DFT results

At the CHGNet 0.3.0 (machine-learned potential) level, hexagonal Ta3SnS6 in P63/mcm ((0001) plane strained biaxially by -3%, remaining dimensions unchanged) shows an energy relative to the unstrained cell of 20.53 meV/atom and a mean in-plane stress, positive in tension of -5.479 GPa.
According to PBE+D3(BJ), trigonal ordered TiS0.5Se1.5 in P3m1 has a bulk modulus of 43 GPa.